Calculated properties

According to DFT-HSE06, TaSn2S3Te2Se (Cm) (remark: doubtful) has a density of states within about 0.2 eV of the Fermi level of 0.202 states/eV per atom. According to SOGGA11, Ga₃Co₄Mn (P4/mmm, tetragonal) has a volume of 12.5 Å³/atom. According to TM, LiCN (Pnma) (+3.6% shear strain between [001] and [010]) has a mean electron effective mass of 1.40 m_e. According to AK13, SbAlCl₆ (C2/m, monoclinic) has a computed smallest direct gap of 4.276 eV. According to MACE-MPA-0 (machine-learned potential), KTiF2Cl2 (P4/mmm) has a bulk modulus of 46 GPa. At the rVV10 level, Ga₂Se₂Te (R3m, rhombohedral) (remark: without LO-TO splitting) shows a highest zone-center phonon frequency of 211 cm-1. According to DFT-PBEsol, Sn₃Pu (Pm3̄m, cubic) (remark: not the ground state) has a density of states within about 0.2 eV of the Fermi level of 1.856 states/eV per atom, a mean Fermi velocity of 1.751 10⁵ m/s, a spin polarisation near the Fermi level of 73.24 %, a shear modulus (Hill average) of 38.69 GPa, a Young's modulus (Hill average) of 98.10 GPa and an elastic constant C11 of 109.4 GPa. At the HSE06+D3 level, CI₂Se₄ (Pna2₁, orthorhombic) (at p = 6 GPa) shows a computed smallest direct gap of 1.956 eV and a hole mass (harmonic mean over directions) of 1.451 m_e. At the DFT (LDA) level, lithium niobate-type zinc metagermanate shows a computed band gap of 1.70 eV. At the DFT-HSE06 level, Cu₃V (Pmmn, orthorhombic) shows a volume of 12.1 Å³/atom. According to DFT-PBEsol, PbAuLa (P6₃mc, hexagonal) has an elastic constant C44 of 45.01 GPa, a Poisson's ratio (Hill average) of 0.285, a longitudinal speed of sound in a polycrystal of 3.232 km/s, a transverse speed of sound in a polycrystal of 1.773 km/s and an elastic Debye temperature of 197.8 K. According to G0W0+BSE, SiC2N4 (Pn-3m) has a binding energy of the lowest direct exciton of 2.061 eV. At the DFT-PBEsol level, Rb2LiHoF6 (Fm-3m) shows a density of 4.926 g/cm³, a mean distance to the nearest neighbour of 2.282 Å, a lattice constant a of 8.508 Å and a mean distance from the Li site to its 6 nearest neighbours of 2.092 Å. According to SevenNet-l3i5 (machine-learned potential), SnCdMg₂Se₄ (C2, monoclinic) has a bulk modulus of 55 GPa. According to DFT-HSE06, hexagonal palladium silicide (+0.75% strain applied along the [112̄0] axis) has a density of states within about 0.2 eV of the Fermi level of 0.162 states/eV per atom, an energy relative to the unstrained cell of 0.245 meV/atom and a uniaxial stress, positive in tension of 0.754 GPa. According to PET-OMat-S (machine-learned potential), TiCr₂CoSe₆ (R3, rhombohedral) has an elastic constant C44 of 55.21 GPa, a Poisson's ratio (Hill average) of 0.277, a longitudinal speed of sound in a polycrystal of 4.543 km/s, a transverse speed of sound in a polycrystal of 2.522 km/s and an elastic Debye temperature of 311.0 K.